Computed values

Calculations on CCHCHCHC on the Al/Rh-terminated (110) surface of RhAl with rev-vdW-DF2 yield a Bader net charge Q_ads of -1.20 e, an adsorbate-induced work function change, one adsorbate per 1.01 nm² of -0.62 eV and a highest-frequency harmonic mode of the adsorbate of 3071 cm⁻¹.

With r2SCAN+rVV10, we obtain for 2-atom Pt nucleus on a Ru(0001) substrate (most stable 3D or vertical isomer) a minimum intra-cluster Pt-Pt bond length of 2.31 Å, a shortest bond length to surface Ru of 2.49 Å, a Bader net charge on the supported cluster (positive = electron-deficient) of -0.51 e, a Hirshfeld-partitioned net spin moment on the supported cluster of 0.0 Bohr magnetons and an adhesion energy relative to the free cluster frozen in its supported geometry (positive = bound) of 4.85 eV.

With r2SCAN on r2SCAN+rVV10 geometries, we obtain for an isolated slab with 5 metal-atom layers built from bulk P42/nmc ZrO2 in the (101) orientation (indexed with a = 3.6 Å, b = 3.6 Å, c = 5.2 Å, O adatoms in a peroxo configuration, 4 per 45 Å² cell on each face) (remark: not checked against measurements) an E_surf (mean of both faces, relative to the crystal and free O2 at 0 K) of 2.02 J m⁻², a relative energy (references: bulk monoclinic P21/c and free O2, 0 K) of 653.5 meV per cation, a bulk energy of the parent phase with respect to monoclinic P21/c bulk of 79.8 meV per cation, a ΔE per O added as peroxide (from bare film + O2, ΔE < 0 favourable) of 0.555 eV and an absolute value of the vacuum-level discontinuity across the film of 0.15 eV.

With a collision-limit estimate on PBE0-D3(BJ), we obtain for the gas-phase reaction Si(CH2Ph)Cl3 → SiCl3 + CH2Ph (remark: not checked against measurements) a log10(k∞,max/s⁻¹) at 200 °C of -15.7, a log10(k∞,max/s⁻¹) at 300 °C of -9.4 and a log10(k∞,max/s⁻¹) at 400 °C of -5.0.